Be on Si's site next to Ga on Si's site in 4H-SiC [P63mc] (4H polytype, charge -1, on the Si site with 4 C at 1.89 to 1.90 Å, atom: Ga with 4 C at 1.98 to 2.06 Å, part of the defect) was studied in PBEsol ΔSCF on r²SCAN geometries (remark: such values missed their lab check, which had only other elements; the ground state's spin is unsure), where its Ga 2p core-level shift with respect to Ga_Si in the -1 charge state equals 0.17 eV. Within r²SCAN ΔSCF, the nearest metal to an H on metal at interstitial H (charge -1) in a-Ga-Zn-O (cation ratio Ga:Zn = 1:1) (remark: not checked against measurements; a learned potential made the glass; without the cell's charged background, about 0.2 eV higher per unit of positive charge; some sites include a lasting rearrangement of the glass; most sites probably have a lower form) is found to have an average Ga 2p chemical shift at 9 gallium sites from the mean gallium binding energy in the defect-free film of -0.26 eV, a Ga 2p XPS binding-energy shift from the element's average in the defect-free film (lowest of 9 sites occupied by Ga) of -0.49 eV and a Ga 2p core-level binding energy shift relative to the Ga average in the defect-free film (maximum over 9 sites where the atom is Ga) of 0.18 eV. A Ga atom (bonded to 4 O at 1.80 to 2.01 Å and 1 F at 2.04 Å; bonded to the added F; 5.3 Å into the amorphous InGaZnO4 from the interface) at an O vacancy with added F (charge +1; 6.3 Å into the amorphous InGaZnO4 from the interface) in a stack of all-amorphous Al₂O₃-on-InGaZnO₄ stack was studied in HSE06 ΔSCF (remark: atoms' shifts narrowly missed their lab check; one small model of the interface), where its Ga 2p chemical shift from the average binding energy in the bulk-like region of the amorphous InGaZnO₄ in the absence of the defect equals 0.51 eV. A Ga atom (with a share of the trapped electrons; neighbours O at 1.94, 1.98, 2.04 and 2.10 Å; nearest metal Ga at 2.55 Å; 1.72 Å from the defect) at an O vacancy (charge 0; the missing O was bonded to 3 Ga; nearest metals Ga at 1.4 Å, Ga at 1.7 Å, Ga at 2.8 Å, Ga at 3.1 Å and Ga at 3.3 Å) in a-In-Ga-O (cation ratio In:Ga = 1:5) was studied in LAK ΔSCF on r²SCAN geometries (remark: not checked against measurements; a learned potential made the glass; includes a lasting rearrangement of the glass), where its ΔBE(Ga 2p) relative to the Ga mean in the defect-free film equals -0.26 eV. A Ga atom (neighbours O at 1.85, 1.85 and 1.95 Å; H at 1.59 Å; nearest metal Ga at 3.09 Å; 1.59 Å from the defect) at an O vacancy holding two H (charge 0; as two H on metals; the missing O was bonded to 3 Ga; nearest metals Ga at 1.9 Å, Ga at 2.2 Å, Ga at 2.6 Å, Ga at 2.7 Å and Ga at 2.9 Å) in Ga₂O₃ in the amorphous phase was studied in r²SCAN ΔSCF (remark: not checked against measurements; a learned potential made the glass), where its ΔBE(Ga 2p) relative to the Ga mean in the defect-free film equals -0.26 eV. A Ga atom (neighbours O at 1.95, 1.98, 2.07, 2.12 and 2.13 Å; H at 1.71 Å; nearest metal Ga at 2.69 Å; 1.71 Å from the defect) at an O vacancy holding two H (charge 0; as two H on metals; the missing O was bonded to 3 Ga; nearest metals Ga at 1.7 Å, Ga at 1.9 Å, Ga at 2.1 Å, Zn at 2.9 Å and Ga at 3.0 Å) in a-Ga-Zn-O (cation ratio Ga:Zn = 5:1) was studied in LAK ΔSCF on r²SCAN geometries (remark: not checked against measurements; a learned potential made the glass), where its ΔBE(Ga 2p) relative to the Ga mean in the defect-free film equals -0.17 eV. Within r²SCAN ΔSCF, a Ga atom (with a share of the trapped electrons; neighbours O at 1.89, 2.01 and 2.04 Å; nearest metal Zn at 2.61 Å; 1.65 Å from the defect) at an O vacancy holding one H (charge -1; as H on metal; the missing O was bonded to 1 Ga and 3 Zn; nearest metals Ga at 1.7 Å, Zn at 1.9 Å, Zn at 2.1 Å, Zn at 2.3 Å and Ga at 3.5 Å) in amorphous Ga-Zn oxide (Ga:Zn = 1:2) (remark: not checked against measurements; a learned potential made the glass; metals trap two of the electrons, and in HSE06 such forms are almost never as stable as charge +1; without the cell's charged background, about 0.2 eV higher per unit of positive charge) is found to have a ΔBE(Ga 2p) relative to the Ga mean in the defect-free film of -0.44 eV. Within LAK ΔSCF on r²SCAN geometries, a Ga atom (with a share of the trapped electrons; neighbours O at 1.89, 1.90 and 1.91 Å; nearest metal Zn at 2.59 Å; 1.6 Å from the defect) at an O vacancy with one H 2.5 Å away (charge -1; as H on metal; the missing O was bonded to 1 Ga and 3 Zn; the metals nearest to the vacant site are Ga at 1.6 Å, Zn at 1.6 Å, Zn at 1.7 Å, Zn at 2.5 Å and Ga at 3.2 Å) in a-Ga-Zn-O (cation ratio Ga:Zn = 1:5) (remark: not checked against measurements; a learned potential made the glass; metals trap two of the electrons, and in HSE06 such forms are almost never as stable as charge +1; without the cell's charged background, about 0.2 eV higher per unit of positive charge) is found to have a ΔBE(Ga 2p) relative to the Ga mean in the defect-free film of -0.13 eV. Within r²SCAN ΔSCF, a metal with a share of the trapped electrons at an O vacancy (charge 0) in amorphous oxide with a metal composition of In:Ga:Zn = 1:4:1 (remark: not checked against measurements; a learned potential made the glass; some sites include a lasting rearrangement of the glass) is found to have an average Ga 2p chemical shift at 44 gallium sites from the mean gallium binding energy in the defect-free film of -0.36 eV, a Ga 2p XPS binding-energy shift from the element's average in the defect-free film (lowest of 44 sites occupied by Ga) of -0.94 eV, a Ga 2p core-level binding energy shift relative to the Ga average in the defect-free film (maximum over 44 sites where the atom is Ga) of 0.15 eV, a dispersion (1 s.d.) of gallium 2p core-level shifts among the 44 such sites occupied by gallium of 0.26 eV, an avg. ΔBE(Ga 2p) (34 sites bonded to 3 O, vs. mean Ga BE of the defect-free film) of -0.33 eV and an avg. ΔBE(Ga 2p) (10 sites bonded to 4 O, vs. mean Ga BE of the defect-free film) of -0.45 eV.